Computed values

Task: estimate the r2SCANh result for monoclinic La<sub>2</sub>ZnHfO<sub>6</sub> (P2<sub>1</sub>/c, No. 14).
Answer: E<sub>form</sub> -3.37 eV/atom

Task: estimate the DFT-r2SCAN result for BiIrSe (Pca21).
Answer: E<sub>form</sub> -0.31 eV/atom

Q: What does r2SCAN+rVV10 give for monoclinic Y<sub>2</sub>Th<sub>2</sub>GeTe<sub>5</sub> (P2/m, No. 10)?
A: The E<sub>form</sub> is -1.36 eV/atom.

Q: What does DFT-PBE give for rhombohedral Hf<sub>3</sub>Co<sub>7</sub>B<sub>2</sub> (R-3m, No. 166)?
A: The E<sub>form</sub> is -0.49 eV/atom.

Q: What does r2SCAN+rVV10 give for tetragonal PbGeF<sub>4</sub> (P4/nmm, No. 129)?
A: The E<sub>form</sub> is -2.40 eV/atom.

Task: estimate the DFT-r2SCAN result for monoclinic LaNi<sub>2</sub>Sn<sub>2</sub> (P2<sub>1</sub>/m, No. 11) (NSP calculation).
Answer: E<sub>form</sub> -0.58 eV/atom

Task: estimate the DFT-HSE06 result for KCuF4 (I4/mcm).
Answer: E<sub>form</sub> -2.02 eV/atom

Task: estimate the DFT-r2SCAN result for hexagonal Mn<sub>4</sub>Sb<sub>3</sub>Te (P-6m2, No. 187).
Answer: E<sub>form</sub> -0.28 eV/atom